DFT results

rhombohedral B12 Cl1 Cs3 H12 in R-3m (at 300 K) was studied in r2SCAN meta-GGA, where its median phonon mean free path for heat conduction equals 13 nm, its median velocity of the phonons responsible for heat conduction equals 1.6 km/s and its τ_median of heat-conducting phonons equals 8.8 ps.
Within r2SCAN meta-GGA, tetragonal Nb1 O4 Rh1 in I41md (at 300 K) is found to have a median phonon mean free path for heat conduction of 49 nm, a median velocity of the phonons responsible for heat conduction of 3.6 km/s and a τ_median of heat-conducting phonons of 9.9 ps.
Within r2SCAN meta-GGA, α-zirconium oxide phosphate (at 600 K) is found to have a median phonon mean free path for heat conduction of 11 nm, a median velocity of the phonons responsible for heat conduction of 3.1 km/s and a τ_median of heat-conducting phonons of 3.1 ps.
tetragonal O4 Ta1 V1 in I41md (at 300 K) was studied in r2SCAN+U, where its median phonon mean free path for heat conduction equals 61 nm, its median velocity of the phonons responsible for heat conduction equals 3.2 km/s and its τ_median of heat-conducting phonons equals 14 ps.
3R-zirconium dichloride (at 600 K) was studied in r2SCAN+rVV10, where its median phonon mean free path for heat conduction equals 30 nm, its median velocity of the phonons responsible for heat conduction equals 3.2 km/s and its τ_median of heat-conducting phonons equals 8.2 ps.
Within r2SCAN meta-GGA, Li3CeSb2 in P-3m1 (at 600 K) is found to have a median phonon mean free path for heat conduction of 23 nm, a median velocity of the phonons responsible for heat conduction of 2.4 km/s and a τ_median of heat-conducting phonons of 10 ps.
Rb2Th2S5 in Cmce (at 600 K) was studied in r2SCAN+rVV10, where its median phonon mean free path for heat conduction equals 14 nm, its median velocity of the phonons responsible for heat conduction equals 2.2 km/s and its τ_median of heat-conducting phonons equals 6.1 ps.
Within r2SCAN meta-GGA, trigonal O6 Sb1 Sc1 Ti1 in P-31c (at 600 K) is found to have a median phonon mean free path for heat conduction of 19 nm, a median velocity of the phonons responsible for heat conduction of 3.7 km/s and a τ_median of heat-conducting phonons of 4.3 ps.
Within r2SCAN+U, triclinic Ni1 O10 Te2 V2 in P-1 (at 300 K) is found to have a median phonon mean free path for heat conduction of 22 nm, a median velocity of the phonons responsible for heat conduction of 2.8 km/s and a τ_median of heat-conducting phonons of 8.0 ps.
monoclinic Y2GeO5 (yttrium oxyorthogermanate) in C2/c (at 600 K) was studied in r2SCAN meta-GGA, where its median phonon mean free path for heat conduction equals 9.4 nm, its median velocity of the phonons responsible for heat conduction equals 2.8 km/s and its τ_median of heat-conducting phonons equals 2.9 ps.
Within r2SCAN+U, orthorhombic Ac1 Mn2 O8 Sr3 in Amm2 (at 600 K) is found to have a median phonon mean free path for heat conduction of 12 nm, a median velocity of the phonons responsible for heat conduction of 3.1 km/s and a τ_median of heat-conducting phonons of 4.0 ps.
tetragonal Al1 Cr1 O6 Rh1 in P42nm (at 600 K) was studied in r2SCAN meta-GGA, where its median phonon mean free path for heat conduction equals 27 nm, its median velocity of the phonons responsible for heat conduction equals 4.5 km/s and its τ_median of heat-conducting phonons equals 4.7 ps.